Calculated properties

O vacancy with 2 added H atoms near the amorphous ZrO$_2$/amorphous SiO$_2$ interface (0.3 Å into the a-ZrO$_2$ from interface 1) was studied in r2SCAN (remark: one site in one model; a lower structure may be missing; binding against interstitial H probably comes from the glass's unlike sites, not an attraction; not checked against measurements), where its binding energy relative to 2 separated H interstitials 4.0 Å deep in amorphous SiO$_2$ (positive for binding), with the Fermi level at the a-ZrO$_2$ midgap equals 1.42 eV.